Simulation summary

monoclinic AlGaIn2As3P [#8]
functional: rev-vdW-DF2
remark: doubtful: it includes the strain energy of another functional's geometry
alloy formation enthalpy from the Cm parent compounds In2GaAlAs4 and In2GaAlP4: 6.536 meV per atom